Within OFR2, HgIrLa2Rh2 in C2/m, monoclinic (remark: doubtful: it includes the strain energy of another functional's geometry) is found to have a ΔH_mix relative to La2Rh3Hg (R-3m) and La2Ir3Hg (R-3m) of -3.202 meV/atom.